We ran r2SCAN on HSE06 geometries on a phosphorus dopant on a silicon site adjacent to a germanium dopant on a silicon site in quartz (SiO$_2$) in P3$_2$21 (charge 0, spin 1/2, about C1 symmetry, nucleus: O with 1 P at 1.49 Å and 1 Ge at 2.12 Å, 2.12 Å from the atom with the most spin) (remark: this charge is never the stable one; in a test radical the isotropic part was over 25% off the all-electron value) and found that its ¹⁷O hyperfine coupling (A$_{xx}$ + A$_{yy}$ + A$_{zz}$)/3 is -182 MHz and its b(¹⁷O) in A∥ = a + 2b is -21.5 MHz. When hydrogen in an interstitial position adjacent to hydrogen in an interstitial position in monoclinic HfO$_2$ (charge -1, spin 1/2, about Ci symmetry, nucleus: O with 4 Hf at 2.13 to 2.28 Å, 2.73 Å from the atom with the most spin, mean of 2 alike) is calculated with PBEsol on HSE06 geometries (remark: this charge is never the stable one), the ¹⁷O hyperfine coupling (A$_{xx}$ + A$_{yy}$ + A$_{zz}$)/3 is -2.86 MHz, the b(¹⁷O) in A∥ = a + 2b is -2.65 MHz, the C$_Q$(¹⁷O) is 0.66 MHz and the local spin population from Voronoi analysis is 0.024 electrons.